Calculated properties

VBa₂Si₂O₇Br in P4bm, No. 100 by a learned potential, at 300 K with vibrations, on a structure that the potential relaxed and DFT didn't -> finite-temperature volume V at 300 K (MLIP, vibrations included) 15.36 Å³/atom
arsane in P2₁3, No. 198 by r2SCAN+D4 -> volumetric mass density 2.13 g/cm^3, signed distance to the hull of all other phases (positive above) 88 meV atom⁻¹ [experiment: AsH3 (phase not stated): density 1.96 g/cm³ (103 K)]
UTcRuGa in F-43m by PBE -> heat of formation -0.2 eV per atom
Co2MnGe in Fm-3m by r²SCAN -> average volume per atom 11 Å³/atom
VAlBe₂O₆ in P1̄, No. 2 by r2SCAN+U -> volumetric mass density 3.78 g/cm^3, signed distance to the hull of all other phases (positive above) 92 meV atom⁻¹
potassium trichlorostannate in P2₁3, No. 198 by r2SCAN+rVV10 -> volumetric mass density 2.63 g/cm^3, cohesive energy 3.29 eV per atom
PtNiFe₂ in P4/mmm, No. 123 by PBE -> volumetric mass density 11.93 g/cm^3, signed distance to the hull of all other phases (positive above) -17 meV atom⁻¹, cohesive energy 5.20 eV per atom, total DOS at the Fermi energy 0.63 per eV per atom
Nb₂TiEuN₄ in P3̄m1, No. 164 by PBEsol -> PBEsol temperature derivative of pressure at constant volume and 300 K 5.00 MPa/K